Simulation summary

Task: estimate the r²SCAN+rVV10 result for Ga$_2$La$_6$NF (space group Fm-3m).
Answer: nearest-neighbour bond length d(La–N) 2.45 Å, nearest-neighbour bond length d(La–F) 2.57 Å and nearest-neighbour bond length d(La–Ga) 3.56 Å

Task: estimate the r²SCAN result for YSc3Zr2 (space group Cmcm).
Answer: nearest-neighbour bond length d(Sc–Zr) 3.16 Å, closest Sc–Sc contact distance 3.19 Å and closest Y–Y contact distance 3.33 Å

Q: What does r²SCAN give for Zr$_7$Ir$_3$ intermetallic (space group P6$_3$mc)?
A: The nearest-neighbour bond length d(Zr–Ir) is 2.65 Å.

Q: What does r²SCAN give for YPdIn$_3$ intermetallic (space group Pnma)?
A: The nearest-neighbour bond length d(Pd–In) is 2.67 Å and the nearest-neighbour bond length d(Y–In) is 3.23 Å.